hybrid DFT (HSE06) run on orthorhombic gallium(III) selenide finished: theoretical direct gap E_g^dir = 1.58 eV, theoretical band gap with SOC = 1.48 eV; vs observed: Ga2Se3 (α, sphalerite, F-43m): smallest direct gap = 2.1 eV; Ga2Se3 (β, Cc): band gap = 2.04 eV (77 K, indirect, electroabsorption)
hybrid DFT (HSE06) run on K3Nb3O12B2 (P31m, #157) finished: theoretical direct gap E_g^dir = 3.97 eV, theoretical band gap with SOC = 3.92 eV
hybrid DFT (HSE06) run on BePO2N (Cc, #9) finished: theoretical direct gap E_g^dir = 8.18 eV
r²SCAN+U run on PtCdCu2O4 (Cmmm, #65) finished: theoretical direct gap E_g^dir = 1.35 eV
HSEsol run on ZnGaON (P3m1) finished: theoretical direct gap E_g^dir = 2.69 eV, ρ_calc = 6.06 g/cm3, ΔE vs. competing phases = -7 meV per atom
DFT (r2SCAN) run on HfRaO3 (Pm-3m, #221) finished: theoretical direct gap E_g^dir = 4.24 eV
hybrid DFT (HSE06) run on Al3GaS6 (Pc, #7) finished: theoretical direct gap E_g^dir = 3.66 eV
hybrid DFT (HSE06) run on RhAsSe (Pbca, #61) finished: theoretical direct gap E_g^dir = 1.60 eV
hybrid DFT (HSE06) run on Sn2CdSrO6 (R-3, #148) finished: theoretical direct gap E_g^dir = 3.55 eV, ρ_calc = 6.42 g/cm3
rev-vdW-DF2 run on CaHf2O2N2 (R-3m) finished: theoretical direct gap E_g^dir = 2.24 eV
hybrid DFT (HSE06) run on potassium dithioferrate (P21/c, #14) finished: theoretical direct gap E_g^dir = 2.51 eV
hybrid DFT (HSE06) run on Ca2Ta2O7 (Fd-3m) finished: theoretical direct gap E_g^dir = 3.85 eV, ρ_calc = 6.48 g/cm3, ΔE vs. competing phases = 14 meV per atom